{"compound": "YRbCs2F6", "space_group": "No. 225", "system": "(111) face", "method": "r²SCAN", "remark": "perhaps lowered by a distortion", "E_surf [J/m²]": 0.27}
{"compound": "Zr9C4O2", "space_group": "C2/m", "system": "(310) surface", "method": "r²SCAN", "E_surf [J/m²]": 1.67}
{"compound": "V3GaC2", "space_group": "P63/mmc", "system": "(10-10) surface", "method": "r²SCAN", "E_surf [J/m²]": 2.02}
{"compound": "Ga3Ru", "space_group": "No. 136", "system": "(111) face", "method": "r2SCAN+rVV10", "E_surf [J/m²]": 1.60}
{"compound": "CdPb15Te16", "space_group": "No. 229", "system": "(100) face", "method": "r²SCAN", "remark": "may be polar", "E_surf [J/m²]": 0.28}
{"compound": "MoGa16Si15O48", "space_group": "No. 149", "system": "(110) face", "method": "r²SCAN", "E_surf [J/m²]": 1.22}
{"compound": "BaRb4I6", "space_group": "No. 167", "system": "(10-11) face", "method": "r2SCAN+rVV10", "E_surf [J/m²]": 0.21}
{"compound": "CaAgZn", "space_group": "C2/m", "system": "(20-1) surface", "method": "r²SCAN", "E_surf [J/m²]": 0.70}
{"compound": "Cu2Al2TeSe3", "space_group": "C2", "system": "(001) surface", "method": "r2SCAN+rVV10", "E_surf [J/m²]": 0.56}
{"compound": "Ga3CuHf3", "space_group": "No. 12", "system": "(100) face", "method": "r²SCAN", "E_surf [J/m²]": 2.03}
{"compound": "K2N3Br", "space_group": "No. 127", "system": "(212) face", "method": "r²SCAN", "E_surf [J/m²]": 0.23}
{"compound": "Ga2Na2GeS6", "space_group": "No. 43", "system": "(130) face", "method": "r²SCAN", "remark": "perhaps lowered by a distortion", "E_surf [J/m²]": 0.57}
{"compound": "MnNiAs", "space_group": "Pnma", "system": "(210) surface", "method": "r²SCAN", "E_surf [J/m²]": 0.91}
{"compound": "GaCo2Fe8", "space_group": "No. 12", "system": "(401) face", "method": "r²SCAN", "E_surf [J/m²]": 2.42}
{"compound": "ReLi2Br6", "space_group": "No. 148", "system": "(01-15) face", "method": "r2SCAN+rVV10", "E_surf [J/m²]": 0.20}
{"compound": "Ba2Ta5O9", "space_group": "P4/mmm", "system": "(001) surface", "method": "r²SCAN", "E_surf [J/m²]": 1.15}